Computed values

When the band of the Si-O stretch of OH bonded to Si (mixed with the motion of the slab's own bonds; 3 modes per cell) on amorphous SiO$_{2}$ surface carrying 4.1 × 10¹⁴ OH/cm² (in-plane cell area of 1.5 nm²) is calculated with HSE06-D3(BJ) (remark: one small patch, and a learned potential made the glass), the mean internuclear distance r of the bonds taking part in the stretch is 1.623 Å.